crystal & system & functional & remark & result \\
\hline
reaction Si(CH3)(OC(CH3)(CHC(CH3)(O)))* → acac* + SiCH3* on Pt(111) & acac: acetylacetonate & r²SCAN+rVV10//rev-vdW-DF2 & the same calculation in rev-vdW-DF2 missed its lab check & E$_{TS}$ − E$_{IS}$, with the adsorbed reactant as initial state 1.08 eV \\
clean β-Si$_{3}$N$_{4}$(0001) surface & surface Si atom (bonded to 4 N; 0.2 Å below the adsorbate-free surface's top heavy atom) beside reacted CF4 (split into CF2 (on N) and 2 × F (on Si)), coverage 0.67 per nm² & r²SCAN+rVV10 & the surface is metastable, as it has a lower form; other products may be lower & shortest Si–N bond length 1.67 Å; length of the longest silicon–nitrogen bond 1.83 Å \\
Zn diffusion along the Σ17 (410)[001] symmetric tilt grain boundary in fcc Cu & - & RPBE & the same calculation in r2SCAN missed its lab check & [001] diffusion activation energy, migration plus any defect formation 0.60 eV; [1$\bar{4}$0] diffusion activation energy, migration plus any defect formation 1.13 eV \\
ferroelectric orthorhombic hafnium(IV) oxide & nearest-neighbor Ti$_\text{Hf}$–O$_\text{i}$ pair, charge +1, spin 1/2, about C1 symmetry & PBEsol on HSE06 geometries & this charge is never the stable one; the electron may be partly the host's own & total hafnium spin population 0.00 electrons; total oxygen spin population 1.00 electrons; total titanium spin population -0.01 electrons \\